Computed values

sphalerite-structure AlN:(Ca,Hf) with 16.7 at.% Ca and 16.7 at.% Hf relative to all cations, stress-free, one quasi-random Al32Ca8Hf8N48 cell by r2SCAN+rVV10 -> mean qB(Al) 2.48 e, mean qB(Hf) 2.28 e, mean qB(Ca) 1.43 e, mean qB(N) -2.27 e
zb-AlN:Cr with Cr on 16.7% of cation sites, stress-free, one quasi-random Al40Cr8N48 cell by r2SCAN+rVV10 -> mean qB(Al) 2.49 e, mean qB(Cr) 1.53 e, mean qB(N) -2.33 e
layered hexagonal (held flat) AlN with Sc on 25% of the cation sites, clamped to the wurtzite phase's (0001) plane at +2% biaxial strain, one quasi-random Al36Sc12N48 cell by r2SCAN+rVV10 -> mean qB(Al) 2.52 e, mean qB(Sc) 1.86 e, mean qB(N) -2.35 e
Be-doped rocksalt Al0.67Sc0.33N with 12.5% cation substitution and charge-compensating vacancies on 4.17% of the nitrogen sites, stress-free, one quasi-random Al26Sc16Be6N46 cell by r2SCAN+rVV10 -> mean qB(Al) 2.51 e, mean qB(Sc) 1.89 e, mean qB(Be) 1.72 e, mean qB(N) -2.30 e
Al0.75Sc0.25N:Ga (8.33 cat%), layered hexagonal structure with the layers fixed flat, stress-free, one quasi-random Al32Sc12Ga4N48 cell by r2SCAN+rVV10 -> mean qB(Al) 2.51 e, mean qB(Ga) 1.70 e, mean qB(Sc) 1.88 e, mean qB(N) -2.29 e
wurtzite Al0.75Sc0.25N with Gd on 4.17% of the cation sites, stress-free, one quasi-random Al34Sc12Gd2N48 cell by r2SCAN+rVV10 -> mean qB(Al) 2.49 e, mean qB(Sc) 1.88 e, mean qB(Gd) 1.87 e, mean qB(N) -2.31 e
cubic (B1) Al0.67Sc0.33N with 8.33% cation-site Ca and 8.33% anion-site O substitution, stress-free, one quasi-random Al28Sc16Ca4N44O4 cell by r2SCAN+rVV10 -> mean qB(Al) 2.51 e, mean qB(Sc) 1.90 e, mean qB(Ca) 1.41 e, mean qB(N) -2.27 e, mean qB(O) -1.61 e
Ga-doped wurtzite AlN with Ga on 33.3% of cation sites, stress-free, one quasi-random Al32Ga16N48 cell by r2SCAN+rVV10 -> mean qB(Al) 2.50 e, mean qB(Ga) 1.66 e, mean qB(N) -2.22 e
rock salt Al0.67Sc0.33N with compensating vacancies on 4.17% of the cation sites and compensating vacancies on 4.17% of the N sites, stress-free, one quasi-random Al30Sc16N46 cell by r2SCAN+rVV10 -> mean qB(Al) 2.52 e, mean qB(Sc) 1.88 e, mean qB(N) -2.30 e
wurtzite Al0.75Sc0.25N with Ga on 25% of the cation sites, stress-free, one quasi-random Al24Sc12Ga12N48 cell by r2SCAN+rVV10 -> mean qB(Al) 2.49 e, mean qB(Ga) 1.65 e, mean qB(Sc) 1.89 e, mean qB(N) -2.13 e
wurtzite AlN with 25% Mg and 12.5% Ta on the cation sublattice, (0001) film at -1% biaxial strain, one quasi-random Al30Mg12Ta6N48 cell by r2SCAN+rVV10 -> mean qB(Al) 2.50 e, mean qB(Ta) 2.50 e, mean qB(Mg) 1.69 e, mean qB(N) -2.29 e
wurtzite AlN:Zr with 6.25% cation-site substitution and 2.08% of cation sites vacant for charge compensation, (0001) film at +2% biaxial strain, one quasi-random Al44Zr3N48 cell by r2SCAN+rVV10 -> mean qB(Al) 2.50 e, mean qB(Zr) 2.33 e, mean qB(N) -2.43 e
Lu-doped wurtzite AlN with Lu on 33.3% of cation sites, (0001) film at -1% biaxial strain, one quasi-random Al32Lu16N48 cell by r2SCAN+rVV10 -> mean qB(Al) 2.49 e, mean qB(Lu) 1.91 e, mean qB(N) -2.30 e
wurtzite AlN with 25% La on the cation sublattice, the La atoms occupying only every other basal plane, stress-free, Al36La12N48 cell by r2SCAN+rVV10 -> mean qB(Al) 2.47 e, mean qB(La) 1.76 e, mean qB(N) -2.29 e
tetragonal (P42/nmc) ZrO2 co-doped with Al on 3.12% and Y on 3.12% of the cation sites, with compensating vacancies on 1.56% of the O sites, stress-free, one quasi-random Zr30AlYO63 cell by r2SCAN+rVV10 -> mean qB(Al) 2.59 e, mean qB(Zr) 2.69 e, mean qB(Y) 2.26 e, mean qB(O) -1.36 e
wurtzite AlN with 16.7% Be and 16.7% Ti on the cation sublattice, stress-free, one quasi-random Al32Be8Ti8N48 cell by r2SCAN+rVV10 -> mean qB(Al) 2.50 e, mean qB(Be) 1.73 e, mean qB(Ti) 2.04 e, mean qB(N) -2.29 e